Calculated properties

the FeLiAs (100) surface in P4/nmm, #129 (5.7 Å thick) was studied in DFT (PBE), where its nearest-neighbor distance averaged over all atoms equals 2.421 Å, its vertical distance between the film's topmost and bottommost nuclei equals 3.972 Å and its minimum atomic pair distance r_min equals 2.305 Å.
Within HSE06@PBE, the SnSeS (110) surface in Imma, #74 (8.0 Å thick) is found to have a calculated Eg^dir of 1.487 eV.
A neutral missing Si atom (VSi) (site 2 of 5) in Ge₅Si₉ in C2, #5 (supercell of 28 atoms, under silicon-rich conditions) was studied in WC (remark: doubtful: it includes the strain energy of another functional's geometry), where its E_form equals 3.29 eV.
A sheet of 1T-HfS2 in P-3m1 (2 layers) was studied in DFT (LDA), where its calculated Eg^dir equals 1.799 eV.
Within DFT (PBEsol), a neutral O vacancy (site 2 of 2) in WO3 in P4/mmm (under -1% of biaxial strain in the (001) plane, 32-atom cell) is found to have a calculated maximum gap around the Fermi energy of 0.583 eV and a calculated E_LUMO − E_HOMO of 0.000 eV. When WO3 (P21/c) is measured, the band gap is 2.6 eV (n-type).
the TaHfSi (010) surface in Ima2, #46 (12.6 Å thick) was studied in DFT (PBE), where its workfunction equals 3.48 eV.
Within DFT (LDA), the α-InCuSe₂ (110) surface (8.3 Å thick) is found to have an EA of 4.53 eV. As measured, InCuSe2 (chalcopyrite, I-42d) has an electron affinity of 4.58 eV (300 K).
AlGa₃InP₄As in Cm, #8 was studied in DFT (r2SCAN), where its mass density equals 4.199 g cm⁻³, its nearest-neighbor distance averaged over all atoms equals 2.388 Å, its lattice parameter a equals 13.07 Å, its length of lattice vector b equals 3.946 Å, its lattice constant c equals 9.664 Å and its conventional unit-cell parameter β equals 119.3 °.
The (010) surface of Ta2O5 in Pmmn (13.1 Å film) was studied in DFT (PBE), where its nearest-neighbor distance averaged over all atoms equals 1.933 Å, its vertical distance between the film's topmost and bottommost nuclei equals 11.08 Å and its minimum atomic pair distance r_min equals 1.894 Å.
A neutral missing In atom (VIn) in GaInO₃ II (supercell size: 30 atoms) was studied in DFT (PBEsol), where its net μ_spin per cell equals 3 μ_B and its largest local magnetic moment (spin contribution) equals 0.301 μ_B.
rhombohedral Bi in R-3m was studied in DFT (LDA) (remark: doubtful), where its near-Fermi-level density of states (DOS, window half-width ≈ 0.2 eV) equals 0.074 states/eV per atom.
the B₆P (0001) surface in R3̄m, #166 (7.9 Å thick) was studied in PET-MAD-S 1.6+D3(BJ) (machine-learned potential), where its E_surf equals 3.39 J/m².